First-principles data

Task: estimate the HSE result for C5H4NBr3 in No. 12.
Answer: calculated minimum direct energy gap 3.30 eV and bandgap calculated with spin–orbit coupling (SOC) 3.18 eV

Q: What does r²SCAN give for Mg8Sn2Bi in C2/m?
A: The Bader volume averaged over Mg sites is 12.0 Å^3, the Bader volume averaged over Sn sites is 55.1 Å^3 and the Bader volume averaged over Bi sites is 54.6 Å^3.